## TaMoN (P4/nmm)
DFT-r2SCAN results
plasma energy in r2SCAN: 5.53 eV
resistivity at 300 K of a square wire 8 nm wide in r2SCAN: 23.9 μΩ cm
phonon-limited resistivity at 77 K by Ziman's formula in r2SCAN: 1.71 μΩ cm
Drude lifetime of the electrons at 300 K in r2SCAN: 12.9 fs
rise of the phonon-limited resistivity with temperature at 300 K in r2SCAN: 0.386 % per K
ratio of the highest to the lowest resistivity by direction: 7.36

## MgCu2 (Fd-3m)
DFT-r2SCAN results
plasma energy in r2SCAN: 7.74 eV
resistivity at 300 K of a square wire 8 nm wide in r2SCAN: 14.8 μΩ cm
phonon-limited resistivity at 77 K by Ziman's formula in r2SCAN: 0.71 μΩ cm
Drude lifetime of the electrons at 300 K in r2SCAN: 17.5 fs
rise of the phonon-limited resistivity with temperature at 300 K in r2SCAN: 0.365 % per K
ratio of the highest to the lowest resistivity by direction in r2SCAN: 1.00

## LiHf3H8 (Pm-3m)
DFT-r2SCAN results
plasma energy in r2SCAN: 3.91 eV
resistivity at 300 K of a square wire 8 nm wide in r2SCAN: 36.2 μΩ cm
phonon-limited resistivity at 77 K by Ziman's formula in r2SCAN: 3.58 μΩ cm
Drude lifetime of the electrons at 300 K in r2SCAN: 14.8 fs
rise of the phonon-limited resistivity with temperature at 300 K: 0.396 % per K
ratio of the highest to the lowest resistivity by direction in r2SCAN: 1.00

## SbSeTh (P4/nmm)
DFT-r2SCAN results
plasma energy in r2SCAN: 4.47 eV
resistivity at 300 K of a square wire 8 nm wide in r2SCAN: 31.8 μΩ cm
phonon-limited resistivity at 77 K by Ziman's formula in r2SCAN: 3.96 μΩ cm
Drude lifetime of the electrons at 300 K in r2SCAN: 12.2 fs
rise of the phonon-limited resistivity with temperature at 300 K in r2SCAN: 0.347 % per K
ratio of the highest to the lowest resistivity by direction: 19.91